Calculated properties

A neutral As-on-Rh antisite in CeRhAs in Pnma (24-atom cell) was studied in r2SCAN meta-GGA, where its average outward displacement of the defect's nearest neighbors equals 0.154 Å and its greatest distance moved by any host atom equals 0.253 Å.

Within DFT (PBEsol), In₃Sc₂YN₆ in #156 is found to have a unit cell dimension a of 3.295 Å and a lattice parameter c of 15.80 Å.

Within DFT (PBE), the (112̄0) SnMgSTe surface in #160 (slab thickness = 14.2 Å) (remark: doubtful: it includes the strain energy of another functional's geometry) is found to have a surface energy of 0.22 J/m².

Cl at the Se position (next to 3 Mo) in ordered W₀.₅Mo₀.₅Se₂ in #187 (doped at 1 in 16, biaxially strained by -1.6% in the (0001) plane) was studied in DFT (PBE) (remark: doubtful), where its total spin moment ms of the cell equals 0.000 μ_B and its largest atomic spin magnetic moment equals 0.000 μ_B.

Within DFT (PBEsol), the (110) fluorite-type CoSi₂ surface in #225 (slab thickness = 5.6 Å) is found to have a mean nearest-neighbour (NN) spacing of 2.276 Å, a height difference between the highest and lowest nuclei in the film of 3.764 Å and a shortest interatomic distance d_min of 2.262 Å.

Within r2SCAN meta-GGA, the (110) rock-salt PbTe surface in #225 (slab thickness = 11.5 Å) is found to have a conduction band minimum below the vacuum level of 4.17 eV. When PbTe (cubic, Fm-3m) is measured, the electron affinity is 4.6 eV (298 K).

The (100) surface of TaNbN2 in Imm2 (7.4 Å film) was studied in DFT (PBE), where its density of states within about 0.2 eV of the Fermi energy equals 0.532 states/eV per atom.

LiAgF2 in I-42d was studied in HSE06@PBE, where its computed direct band gap equals 3.185 eV.